When trigonal Ge1 S3 Se3 Zr2 (space group P3m1) (-1.5% (10-10) biaxial strain) is calculated with HISS, the calculated smallest direct gap is 1.629 eV. When monoclinic Ba4 In3 Sb4 Tl1 (space group Cm) is calculated with PBEsol (remark: doubtful), the static dielectric constant is 19. We ran r2SCAN on orthorhombic ordered Sn0.25Si0.75 (space group Pmma) (-3% strain applied along the [001] axis) and found that its longest distance from Si to its first shell of neighbours is 2.541 Å and its mean transverse strain is 0.901 %. We ran r2SCAN on monoclinic In3 N6 Sc2 Y1 (space group C2/m) and found that its volume is 13 Å³ per atom. We ran BLYP on tetragonal Cu2 Pt1 Zr1 (space group P4/mmm) and found that its formation energy is -0.3 eV per atom. We ran PET-OMAD-S (machine-learned potential) on trigonal Sb2 Se6 Sn3 (space group P-31m) and found that its elastic constant C44 is 27.34 GPa, its Poisson's ratio (Hill average) is 0.313, its longitudinal speed of sound in a polycrystal is 3.376 km/s, its transverse speed of sound in a polycrystal is 1.760 km/s and its elastic Debye temperature is 193.6 K. When orthorhombic Br2 I1 La1 (space group Cmc21) (+2% uniaxial deformation along [100], cell otherwise fixed) is calculated with rVV10, the calculated smallest direct gap is 2.559 eV. We ran PET-OMAD-S (machine-learned potential) on orthorhombic Ag1 Hf1 S4 Sc1 (space group Imma) and found that its volume is 21 Å³ per atom. When tetragonal Cu1 La2 Li1 O2 S2 (space group P-4m2) (-0.8% (100) biaxial strain) is calculated with PBEsol+D3, the volume is 16 Å³ per atom. When TiGe3N4O2 (space group P1) is calculated with HSE06, the bulk modulus is 91 GPa. When monoclinic Bi2 O8 Sc1 Y1 (space group P2) is calculated with r2SCAN, the mean distance from Y to its 8 nearest neighbours is 2.462 Å and the mean distance from Sc to its 8 nearest neighbours is 2.414 Å. When tetragonal Br1 Cl4 I1 Rb2 S1 (space group I4mm) is calculated with PET-MAD-S 1.6 (machine-learned potential) (remark: without LO-TO splitting), the highest zone-center phonon is 337 cm⁻¹. When tetragonal Cd1 Hg2 Se1 Te2 (space group I-4m2) is calculated with LAK (remark: doubtful: it includes the strain energy of another functional's geometry), the formation energy is -0.2 eV per atom. We ran mBEEF on tetragonal Na2 S4 Si1 Zn1 (space group I-4) and found that its electron effective mass is 0.35 electron masses. We ran PBEsol on KRbTl2O2 (space group Cm) (-2.4% biaxial strain in the (010) plane) and found that its energy relative to the unstrained cell is 4.348 meV/atom and its mean in-plane stress, positive in tension is -1.245 GPa. When rhombohedral ordered In0.6Ga0.4As0.8Sb0.2 (space group R3m) (+1% (0001) biaxial strain) is calculated with PBEsol, the lowest optical phonon at the zone centre (negative if imaginary) is 27.92 cm⁻¹.